| Formula | System | Functional | Remark | Result |
|---|---|---|---|---|
| amorphous InGaZnO4 generated with a cooling rate of 3 K/ps | Ga atom (bonded to 4 O; 2.85 Å from the defect) at an O vacancy holding two H (charge 0; as two H on metals; the missing O was bonded to 2 In and 1 Zn; nearest metals In at 2.0 Å, In at 2.1 Å, Zn at 2.2 Å, Ga at 2.9 Å and Zn at 3.3 Å) | HSE06 on r2SCAN geometries | such values missed their lab check; a learned potential made the glass | C_Q(⁷¹Ga) 24.1 MHz |
| amorphous In-Ga-Zn oxide (In:Ga:Zn = 1:3:2) | Ga atom (bonded to 4 O; 3.86 Å from the defect) at interstitial H (charge -1; as a hydroxyl; nearest metals Ga at 2.3 Å, Zn at 2.5 Å, Ga at 2.8 Å, Zn at 2.8 Å and Ga at 2.9 Å) | r2SCAN | such values missed their lab check; a learned potential made the glass; metals trap two of the electrons, and in HSE06 such forms are almost never as stable as charge +1 | C_Q(⁷¹Ga) 15.5 MHz; quadrupolar asymmetry 0.80 |
| amorphous In-Ga-Zn oxide (In:Ga:Zn = 3:1:1) | Ga atom (bonded to 4 O at 1.80 to 1.94 Å), defect-free, quenched sample 2 | LAK on r2SCAN geometries | such values missed their lab check; a learned potential made the glass | C_Q(⁷¹Ga) 24.7 MHz |
| non-crystalline Ga2O3 | Ga atom (bonded to 4 O; 3.20 Å from the defect) at interstitial H (charge -1; as a hydroxyl; nearest metals Ga at 2.4 Å, Ga at 2.4 Å, Ga at 2.5 Å, Ga at 2.8 Å and Ga at 3.2 Å) | HSE06 on r2SCAN geometries | such values missed their lab check; a learned potential made the glass; metals trap two of the electrons, and in HSE06 such forms are almost never as stable as charge +1; includes a lasting rearrangement of the glass | C_Q(⁷¹Ga) 10.0 MHz |
| non-crystalline In–Ga–Zn oxide with [In]:[Ga]:[Zn] = 2:2:1 | Ga atom (bonded to 5 O at 1.83 to 2.00 Å), defect-free, melt-quenched sample 3 | r2SCAN with semicore states | such values missed their lab check; a learned potential made the glass | C_Q(⁷¹Ga) -9.1 MHz |
| non-crystalline In–Ga–Zn oxide with [In]:[Ga]:[Zn] = 2:1:1 | Ga atom (bonded to 4 O at 1.81 to 1.88 Å), defect-free, melt-quenched sample 6 | LAK on r2SCAN geometries | such values missed their lab check; a learned potential made the glass | C_Q(⁷¹Ga) 11.7 MHz |
| amorphous In-Ga oxide (In:Ga = 1:1) | Ga atom (bonded to 4 O; 2.94 Å from the defect) at interstitial H (charge -1; as a hydroxyl; nearest metals Ga at 2.4 Å, In at 2.6 Å, In at 2.7 Å, Ga at 2.8 Å and Ga at 2.9 Å) | LAK on r2SCAN geometries | such values missed their lab check; a learned potential made the glass; the structure isn't a minimum in HSE06; metals trap two of the electrons, and in HSE06 such forms are almost never as stable as charge +1; includes a lasting rearrangement of the glass | C_Q(⁷¹Ga) 16.1 MHz |
| amorphous In-Ga-Zn oxide (In:Ga:Zn = 1:2:1) | Ga atom (bonded to 4 O; to 5 O without the defect; 2.62 Å from the defect) at an O vacancy holding one H (charge -1; as H on metal; the missing O was bonded to 3 Ga; nearest metals In at 1.6 Å, Zn at 1.7 Å, In at 2.6 Å, Ga at 2.7 Å and Zn at 3.9 Å) | HSE06 on r2SCAN geometries | such values missed their lab check; a learned potential made the glass; metals trap two of the electrons, and in HSE06 such forms are almost never as stable as charge +1 | C_Q(⁷¹Ga) -14.2 MHz |
| non-crystalline In–Ga–Zn oxide with [In]:[Ga]:[Zn] = 3:1:2 | Ga atom (bonded to 4 O at 1.82 to 1.88 Å) (the lower in coupling of 2 such), defect-free, melt-quenched sample 2 | r2SCAN with semicore states | such values missed their lab check; a learned potential made the glass | C_Q(⁷¹Ga) 12.5 MHz |
| amorphous gallium zinc oxide with an atomic Ga:Zn ratio of 1:5 | Ga atom (bonded to 4 O; 3.02 Å from the defect) at interstitial H (charge +1; as a hydroxyl; nearest metals Zn at 2.3 Å, Zn at 2.4 Å, Zn at 2.5 Å, Zn at 2.7 Å and Zn at 3.0 Å) | HSE06 on r2SCAN geometries | such values missed their lab check; a learned potential made the glass | C_Q(⁷¹Ga) -21.2 MHz |
| amorphous Ga-Zn oxide (Ga:Zn = 2:1) | Ga atom (bonded to 4 O; 3.34 Å from the defect) at an O vacancy holding one H (charge -1; as H on metal; the missing O was bonded to 3 Ga; nearest metals Ga at 1.4 Å, Ga at 1.6 Å, Ga at 2.2 Å, Ga at 3.4 Å and Zn at 3.4 Å) | HSE06 on r2SCAN geometries | such values missed their lab check; a learned potential made the glass; metals trap two of the electrons, and in HSE06 such forms are almost never as stable as charge +1 | C_Q(⁷¹Ga) -25.1 MHz |
| non-crystalline In–Ga–Zn oxide with [In]:[Ga]:[Zn] = 1:1:2 | Ga atom (bonded to 4 O; 3.79 Å from the defect) at an O vacancy (charge +2; the missing O was bonded to 1 In, 1 Ga and 2 Zn; nearest metals Zn at 2.4 Å, In at 2.5 Å, Zn at 2.7 Å, Zn at 2.9 Å and Ga at 3.0 Å) | LAK on r2SCAN geometries | such values missed their lab check; a learned potential made the glass; includes a lasting rearrangement of the glass | C_Q(⁷¹Ga) -10.7 MHz |